formula & symmetry & functional & remark & static relative permittivity \\
\hline
indium gallium telluride InGaTe$_{5}$ & I$\bar{4}$ & DFT-PBEsol & doubtful & 25 \\